Computed values

reaction 9 AlH3(N(CH3)3)(g) + Co2(CO)8(g) → Co2Al9(s) + 9 N(CH3)3(g) + 8 CO(g) + 27/2 H2(g) / rev-vdW-DF2 (remark: this method missed its lab check, putting depositions too far uphill) / electronic energy change of the reaction, ΔE: 2.93 eV / thermodynamic driving force as ΔG of reaction at 200 °C, each gas at 1 bar: -10.37 eV / thermodynamic driving force as ΔG of reaction at 300 °C, each gas at 1 bar: -12.92 eV / thermodynamic driving force as ΔG of reaction at 400 °C, each gas at 1 bar: -15.48 eV
CH3CH2CH2C adsorbed on Co/Si-terminated CoSi(100) / rev-vdW-DF2 / shortest adsorbate-to-substrate C–Si bond distance: 1.83 angstrom / shortest adsorbate-to-substrate C–Co bond distance: 2.15 angstrom / d_max(C-C) within the adsorbate: 1.53 angstrom
Al₃Sc [Pm3̄m, No. 221], tantalum replacing aluminum / optB86b-vdW on r²SCAN geometries (remark: not checked against measurements) / E_sol(Ta), μ_Ta = E_bulk(Ta), μ_Al = E_bulk(Al): 1.26 eV
ligand-loss step (cyclo[CCHCHCHCH])Rh(COD)(ad) → cyclo[CCHCHCHCH](ad) + Rh(COD)(ad) on the (211) facet of Rh, cod: 1,5-cyclooctadiene / harmonic transition-state theory on optB88-vdW//rev-vdW-DF2 (remark: the same calculation in rev-vdW-DF2 missed its lab check on barriers; no saddle, and the path may rise further) / log₁₀ of the forward rate constant kf (s⁻¹) at 200 °C: 7.7 / log₁₀ of the forward rate constant kf (s⁻¹) at 300 °C: 8.6 / log₁₀ of the forward rate constant kf (s⁻¹) at 400 °C: 9.3 / log₁₀(k_−1/s⁻¹), reverse step, per site with θ = 1 for each reacting adsorbate, T = 300 °C: 4.4
isolated neutral B–V atom pair, lowest state identified, atoms colliding head-on, vs. initial relative kinetic energy / scalar-relativistic MP2 (remark: not checked against measurements; less sure, as one determinant describes the pair poorly) / distance of closest approach at 30 eV: 0.902 angstrom
amorphous SiBCN containing 8 atomic percent hydrogen (modeled as Si₂₈B₂₄N₅₄C₈H₁₀), reaction Si-N + H2O → Si-OH + H-N of one molecule with one Si-N bond, at one 1.71 Å bond picked as typical, with the attacked Si bonded to 3 N and 1 C, and the leaving N to 1 H and 2 Si at angles of 114° and 128° to the bond, with the molecule beside it, before it reacts / r²SCAN+rVV10 (remark: the glass is a bond-switching model) / d(Si–N) between the attacked and leaving atoms: 1.71 angstrom / Si(attacked)–O(molecule) distance: 4.91 angstrom / r(O_mol···H_transferred): 0.97 angstrom / distance between the leaving-group nitrogen and the transferring hydrogen: 3.02 angstrom
bare p(2×2) buckled-dimer (100) surface of silicon modified by adding 3.4 HCl per square nanometer, recoil ejection of SiCl from the surface, 10.13 eV center-of-mass recoil of SiCl along the outward normal, with its Si atom 1.95 Å below the highest atom and 3 Si-Si bonds to the substrate, cell area 1.18 nm², T = 0 K, one trajectory / r²SCAN molecular dynamics / local moment μ(SiCl) (within atomic spheres, t = 9.46 fs): 0.00 Bohr magnetons / local moment μ(SiCl) (within atomic spheres, t = 19.58 fs): 0.00 Bohr magnetons / local moment μ(SiCl) (within atomic spheres, t = 32.64 fs): 0.00 Bohr magnetons / local moment μ(SiCl) (within atomic spheres, t = 47.73 fs): 0.00 Bohr magnetons / local moment μ(SiCl) (within atomic spheres, t = 65.33 fs): 0.00 Bohr magnetons / local moment μ(SiCl) (within atomic spheres, t = 85.13 fs): 0.00 Bohr magnetons
a-Al₂O₃ with an OH site density of 7.2 sites/nm², reaction O-H* + EtI → O-C2H5* + HI (EtI = iodoethane), supercell area of 1.11 nm² / optB88-vdW//r²SCAN+rVV10 (remark: not checked against measurements; one patch of a glass that a learned potential made; other bonds change too; the slab has a lower form) / reaction energy before product desorption, relative to the separated reactants: 0.08 eV / reaction energy to the fully separated products, referenced to the separated reactants: 0.32 eV / byproduct desorption energy, E_des: 0.25 eV